Computed values

compound, system, theory, remark, binding energy (positive if bound) relative to interstitial H 6.8 Å into the 4H-SiC (Fermi level at the VBM of 4H-SiC) [eV], binding energy (positive if bound) relative to interstitial H 6.8 Å into the 4H-SiC (Fermi level at mid-gap of 4H-SiC) [eV], binding energy (positive if bound) relative to interstitial H 6.8 Å into the 4H-SiC (Fermi level at the CBM of 4H-SiC) [eV]
B on Si's site with added H near the interface of nitrided SiO2 on 4H-SiC(11-20), 1.9 Å into the 4H-SiC from interface 1, r2SCAN, one site in one model; not checked against measurements, 2.71, 3.11, 0.67